{"compound": "S₅Sn₄", "space_group": "I4/m", "method": "r2SCAN+rVV10", "net magnetic moment μ [Bohr magnetons per atom]": 0.00}
{"compound": "Cu2GaBS4", "space_group": "I-4", "method": "hybrid DFT (HSE06)", "calculated minimum vertical gap between the valence and conduction bands [eV]": 3.08, "calculated band gap including spin-orbit coupling [eV]": 3.07}
{"compound": "Ba₂Cd₂O₁₁P₂Se", "space_group": "P2₁/c", "method": "DFT (r2SCAN)", "shear modulus [GPa]": 17, "Young's modulus E [GPa]": 46}
{"compound": "In₂Se₅", "space_group": "Cc", "method": "hybrid DFT (HSE06)", "calculated bandgap [eV]": 1.89}
{"compound": "CoGe₂Zr₃", "space_group": "Pnma", "system": "O interstitial", "method": "DFT (r2SCAN)", "binding energy Eb of one inserted O atom [eV]": 4.75, "V(host + one O atom) − V(host) [Å³]": 4.6, "net cell magnetic moment change ΔM for one added O atom [Bohr magnetons]": 1.14}
{"compound": "Ba6HfO8", "space_group": "Fm-3m", "method": "DFT (r2SCAN)", "net magnetic moment μ [Bohr magnetons per atom]": 0.00}
{"compound": "ErFe2Si2", "space_group": "I4/mmm", "system": "(103) surface", "method": "DFT (r2SCAN)", "surface formation energy [J/m²]": 1.68}
{"compound": "fcc Os(3 3 1)", "measured": "Os (P63/mmc): work function 5.9 eV", "method": "DFT (r2SCAN)", "E_vac − EF [eV]": 4.76}